DFT results

Crystal, Space group, System, Method, eQV_zz/h for ³⁵Cl [MHz], Nuclear quadrupole coupling asymmetry η, ∫(ρ↑ − ρ↓) dV over the atom's Voronoi cell [electrons], p-orbital spin population in the atom's PAW sphere [electrons], d-projected spin magnetization within the atom's PAW sphere [electrons]
α-Al2O3, R-3c, "chlorine-for-oxygen substitution next to a hafnium-for-aluminum substitution, charge +1, spin 1/2, about C1 symmetry, nucleus: Cl with 3 Al at 2.13 to 2.27 Å and 1 Hf at 2.37 Å, part of the defect, 2.37 Å from the atom with the most spin", HSE06, 14.4, 0.77, 0.061, -0.006, 0.027